* trigonal CdGeN2 (#156): SevenNet-l3i5 (machine-learned potential) elastic constant C44 44.48 GPa
* rhombohedral GeSe: MACE-MPA-0 (machine-learned potential) elastic constant C44 16.25 GPa, Poisson's ratio (Hill average) 0.285, longitudinal speed of sound in a polycrystal 3.042 km/s, transverse speed of sound in a polycrystal 1.667 km/s, elastic Debye temperature 193.1 K
* YGaN2 (P4/mmm): PET-MAD-S 1.6 (machine-learned potential) elastic constant C44 113.7 GPa, Poisson's ratio (Hill average) 0.227, longitudinal speed of sound in a polycrystal 7.398 km/s, transverse speed of sound in a polycrystal 4.397 km/s, elastic Debye temperature 623.8 K
* trigonal Ba3Ga3Si2VO14 (#150): SevenNet-0 (machine-learned potential) elastic constant C44 49.21 GPa, Poisson's ratio (Hill average) 0.308, longitudinal speed of sound in a polycrystal 5.544 km/s, transverse speed of sound in a polycrystal 2.919 km/s, elastic Debye temperature 399.9 K